First-principles data

## MoOCl4* → MoOCl3* + Cl* on Si-terminated Mo3Si(110) with 7.4 Cl nm⁻² preadsorbed, lateral cell area: 1.35 nm²
optB88-vdW//rev-vdW-DF2 results
remark: the same calculation in rev-vdW-DF2 missed its lab check on clean surfaces' barriers; the layer rearranges into a higher form than its reference, and a lower one may exist; only an estimate, as no saddle converged
activation barrier relative to the adsorbed reactant: 1.49 eV

## Al(CH3)2Cl* ⟶ Al(CH3)Cl* + CH3* on Al/Rh-terminated RhAl(110) with a prior CH3 areal density of 7.9 per nm², lateral cell area: 1.01 nm²
optB88-vdW//rev-vdW-DF2 results
remark: the same calculation in rev-vdW-DF2 missed its lab check on clean surfaces' barriers
activation barrier relative to the adsorbed reactant: 2.80 eV
ETS relative to the gas-phase reactant: 2.09 eV

## SiH2Cl2* → SiH2Cl* + Cl* on Co/Si-terminated CoSi(100) with 1.9 EtCp/nm² preadsorbed, lateral cell area: 1.56 nm²
optB88-vdW//rev-vdW-DF2 results
remark: the same calculation in rev-vdW-DF2 missed its lab check on clean surfaces' barriers; it may split as it lands; the barrier may be too high, as the path starts above the reactants' lowest state
activation barrier relative to the adsorbed reactant: 0.68 eV

## the reaction Al(C2H5)F* → Al(C2H5)* + F* on Al/Ru-terminated RuAl(110)
RPBE//rev-vdW-DF2 results
remark: the top lies below the separated reactants or products
activation barrier relative to the adsorbed reactant: 0.38 eV

## Mo(NH3)I3(ad) → Mo(NH2)I3(ad) + H(ad) on β-Mo2N(001) (Mo/N-terminated)
optB88-vdW//rev-vdW-DF2 results
remark: the same calculation in rev-vdW-DF2 missed its lab check; close to its periodic image, so may depend on the cell's size; only an estimate, as no saddle converged
activation barrier relative to the adsorbed reactant: 0.69 eV

## reaction Rh(acac)(cod)* → Rh(acac)* + cod* on Rh(100), acac: acetylacetonate, cod: 1,5-cyclooctadiene
rev-vdW-DF2 results
remark: this method missed its lab check; only an estimate, as no saddle converged
activation barrier relative to the adsorbed reactant: 1.93 eV
ETS relative to the gas-phase reactant: -1.34 eV

## *CH3CH(CH3)OH → *CH3CH(CH3)O + *H on CH2CHCH2*-precovered Mo(110), 2.7 CH2CHCH2* nm⁻², lateral cell area: 1.12 nm²
rev-vdW-DF2 results
remark: this method missed its lab check on clean surfaces' barriers; the barrier may be too high, as the path starts above the reactants' lowest state
activation barrier relative to the adsorbed reactant: 0.49 eV
ΔETS relative to the clean surface (gas-phase reference for both): 0.53 eV

## reaction CH3* → CH2* + H* on Si-terminated NbSi2(10-12) precovered with 7.8 CH3 per nm², lateral cell area: 1.53 nm²
RPBE//rev-vdW-DF2 results
remark: the surface itself rearranges; the layer rearranges into a higher form than its reference, and a lower one may exist; may include a further rebuilding of the surface
activation barrier relative to the adsorbed reactant: 0.79 eV
ΔETS relative to the clean surface (gas-phase reference for both): 0.80 eV

## the reaction CH3CCH2N(CH3)CH3* → N(CH3)2* + CH3CCH2* on Al-terminated Ni2Al3(10-11)
r2SCAN+rVV10//rev-vdW-DF2 results
remark: the same calculation in rev-vdW-DF2 missed its lab check
activation barrier relative to the adsorbed reactant: 0.81 eV

## hydrogen loss from adsorbed NH3 (NH3* → NH2* + H*) on the Ir(211) slab carrying 1.6 preadsorbed C5H4Me groups per nm², lateral cell area: 1.82 nm²
RPBE//rev-vdW-DF2 results
activation barrier relative to the adsorbed reactant: 0.94 eV
reverse activation barrier from the separately adsorbed products: 1.59 eV

## reaction C2H5* → CH3* + CH2* on Al-terminated D0₂₃-ZrAl3(110)
r2SCAN+rVV10//rev-vdW-DF2 results
remark: the same calculation in rev-vdW-DF2 missed its lab check
activation barrier relative to the adsorbed reactant: 1.83 eV

## reaction Ni(tmeda)Cl2* → Ni(CH3N(CH3)CH2CHN(CH3)CH3)Cl2* + H* on Ni(111), tmeda: tetramethylethylenediamine
optB88-vdW//rev-vdW-DF2 results
remark: the same calculation in rev-vdW-DF2 missed its lab check; the barrier may be far too high, as the path may not begin at the reactant's lowest pose; it probably has a faster way to split; only an estimate, as no saddle converged
activation barrier relative to the adsorbed reactant: 1.62 eV
ETS relative to the gas-phase reactant: -0.72 eV

## reaction Si2Cl6* → 2 SiCl3* on Ni/Si-terminated NiSi(010) (axes b < a < c)
r2SCAN+rVV10//rev-vdW-DF2 results
remark: the same calculation in rev-vdW-DF2 missed its lab check; a lower path, on which other bonds change too, may exist; DFT didn't follow the whole path
activation barrier relative to the adsorbed reactant: 0.24 eV
ETS relative to the gas-phase reactant: -0.40 eV

## the reaction CH2CCHNH2* → CH2CCHNH* + H* on Al/Cu-terminated θ-CuAl2(101)
RPBE//rev-vdW-DF2 results
activation barrier relative to the adsorbed reactant: 0.86 eV
ETS relative to the gas-phase reactant: -0.27 eV

## the reaction Hf(NH2)I3* → Hf(NH2)I2* + I* on Hf/N-terminated HfN(100)
optB88-vdW//rev-vdW-DF2 results
remark: the same calculation in rev-vdW-DF2 missed its lab check
activation barrier relative to the adsorbed reactant: 0.62 eV

## the reaction W(C6H6)* → W* + C6H6* on W(110)
RPBE//rev-vdW-DF2 results
remark: an adsorbate's ring lies on the surface, and has nearly left its metal
activation barrier relative to the adsorbed reactant: 0.36 eV

## the reaction Pt(CH2CHCH2)2* → Pt(CH2CHCH2)(CH2CHCH)* + H* on Si-terminated PtSi(011) (axes b < a < c) precovered with 15.8 Si per nm², 1.58 nm² cell
rev-vdW-DF2 results
remark: this method missed its lab check on clean surfaces' barriers; the surface itself rearranges; the layer rearranges into a higher form than its reference, and a lower one may exist; the search may have missed a lower arrangement of the layer
activation barrier relative to the adsorbed reactant: 1.43 eV
ETS relative to the gas-phase reactant: -1.52 eV

## the reaction SiH4* → SiH3* + H* on Ru/Si-terminated CsCl-type RuSi(110) precovered with 6.2 CO per nm², 0.97 nm² cell
r2SCAN+rVV10//rev-vdW-DF2 results
remark: the same calculation in rev-vdW-DF2 missed its lab check on clean surfaces' barriers; it may split as it lands
activation barrier relative to the adsorbed reactant: 0.71 eV

## the reaction Si2H6* → SiH3SiH2* + H* on Si-terminated NiSi2(111) precovered with 15.6 Ni per nm², 1.15 nm² cell
RPBE//rev-vdW-DF2 results
remark: the surface itself rearranges; an adsorbate has partly split
activation barrier relative to the adsorbed reactant: 0.62 eV

## SiH4(ads) → SiH3(ads) + H(ads) on Si-terminated tetragonal MoSi2(112), PF3-precovered at 4.0 nm⁻², lateral cell area: 1.24 nm²
rev-vdW-DF2 results
remark: this method missed its lab check on clean surfaces' barriers; the surface itself rearranges; the layer rearranges into a lower form than its reference; an adsorbed state may be short-lived; the layer has a lower arrangement that the search missed; counts from the reactant's rearranged layer; the top may be too high, as its layer is in a higher form than the reactant's; the search may have missed a lower arrangement of the layer
activation barrier relative to the adsorbed reactant: 0.85 eV

## TaI5* → TaI4* + I* on Cl-precovered, Si-terminated TaSi2(10-12) (7.9 Cl/nm²), lateral cell area: 1.53 nm²
rev-vdW-DF2 results
remark: this method missed its lab check on clean surfaces' barriers; the surface itself rearranges; the layer rearranges into a lower form than its reference; an adsorbed state may be short-lived; counts from the reactant's rearranged layer; the top may be too high, as its layer is in a higher form than the reactant's; may include a further rebuilding of the surface; only an estimate, as no saddle converged
activation barrier relative to the adsorbed reactant: 0.83 eV

## decomposition of surface-bound Pt(cyclo-CCHCHCHCH) to adsorbed Pt and adsorbed cyclo-CCHCHCHCH on platinum (111)
optB88-vdW//rev-vdW-DF2 results
remark: the same calculation in rev-vdW-DF2 missed its lab check; an adsorbate's ring lies on the surface, and has nearly left its metal; the saddle has no imaginary mode on a rigid slab
activation barrier relative to the adsorbed reactant: 0.92 eV

## SiH2I2* → SiH2I* + I* on Si-terminated C54-TiSi2(111) with 15.4 F/nm² preadsorbed, lateral cell area: 1.36 nm²
optB88-vdW//rev-vdW-DF2 results
remark: the same calculation in rev-vdW-DF2 missed its lab check on clean surfaces' barriers; the surface itself rearranges; the layer rearranges into a lower form than its reference; the layer has a lower arrangement that the search missed; counts from the reactant's rearranged layer; the top may be too high, as its layer is in a higher form than the reactant's; may include a further rebuilding of the surface
activation barrier relative to the adsorbed reactant: 2.48 eV

## reaction Cu(vtms)* → Cu* + vtms* on Al/Cu-terminated η2-CuAl(001) (axes b < c < a), vtms: vinyltrimethylsilane, SiC5H12
r2SCAN+rVV10//rev-vdW-DF2 results
remark: the same calculation in rev-vdW-DF2 missed its lab check; DFT didn't follow the whole path
activation barrier relative to the adsorbed reactant: 0.52 eV

## the reaction SiCl2F2* → SiClF2* + Cl* on Si-terminated Mo5Si3(110)
optB88-vdW//rev-vdW-DF2 results
remark: the same calculation in rev-vdW-DF2 missed its lab check
activation barrier relative to the adsorbed reactant: 0.54 eV
ETS relative to the gas-phase reactant: 0.10 eV

## reaction AlH3(N(CH3)3)* → AlH2(N(CH3)3)* + H* on Al-terminated Al3Ta(110) precovered with 3.6 N(CH3)2 per nm², lateral cell area: 1.4 nm²
r2SCAN+rVV10//rev-vdW-DF2 results
remark: the same calculation in rev-vdW-DF2 missed its lab check on clean surfaces' barriers; an adsorbed state may be short-lived; the layer rearranges into a higher form than its reference, and a lower one may exist; only an estimate, as no saddle converged; the top lies below the separated reactants or products
activation barrier relative to the adsorbed reactant: -0.27 eV

## *CH3NHCH2CH2N(CH3)CH3 → *CH3N(CH3)CH2CH2NCH3 + *H on NiAl(100) (Al-terminated)
RPBE//rev-vdW-DF2 results
activation barrier relative to the adsorbed reactant: 0.80 eV
ETS relative to the gas-phase reactant: 0.18 eV

## surface step SiH3Cl* → SiH2Cl* + H* on the Ni termination of δ-Ni2Si(100) (cell axes b < a < c) covered beforehand with 2.9 PF3 per nm², lateral cell area: 1.05 nm²
RPBE//rev-vdW-DF2 results
remark: an adsorbed state may be short-lived; it may split as it lands
activation barrier relative to the adsorbed reactant: 0.00 eV

## reaction Ru(dmpd)2* → Ru(CH3C(CH2)CHC(CH2)CH2)(dmpd)* + H* on Ru(10-15) precovered with 5.9 O per nm², 1.69 nm² cell, dmpd: 2,4-dimethylpentadienyl
rev-vdW-DF2 results
remark: this method missed its lab check on clean surfaces' barriers; the layer rearranges into a higher form than its reference, and a lower one may exist; the search may have missed a lower arrangement of the layer
activation barrier relative to the adsorbed reactant: 0.50 eV
ETS relative to the gas-phase reactant: -2.25 eV

## dissociation of adsorbed SiH2Br2 to adsorbed SiHBr2 and H on Sc/Si-terminated ScSi(010) (unit cell with c < a < b)
r2SCAN+rVV10//rev-vdW-DF2 results
remark: the same calculation in rev-vdW-DF2 missed its lab check; an adsorbate has partly split; it probably has a faster way to split; further bonds break past the saddle
activation barrier relative to the adsorbed reactant: 0.67 eV

## reaction Zr(CH3)2(Cp)* → Zr(CH3)(Cp)* + CH3* on Si-terminated ZrSi2(021) (axes c < a < b)
r2SCAN+rVV10//rev-vdW-DF2 results
remark: the same calculation in rev-vdW-DF2 missed its lab check
activation barrier relative to the adsorbed reactant: 0.22 eV

## elementary step Ta(CH3O)4N* → Ta(CH3O)4* + N* over the nitrogen-terminated (10-11) facet of ε-phase TaN
optB88-vdW//rev-vdW-DF2 results
remark: the same calculation in rev-vdW-DF2 missed its lab check; the saddle has no imaginary mode on a rigid slab; the barrier may be too low, as DFT didn't follow the whole path
activation barrier relative to the adsorbed reactant: 0.69 eV